First-principles data

silicon phosphide (P4$_{2}$/m) by time-dependent r2SCAN => TDDFT principal electron energy-loss peak position 17.1 eV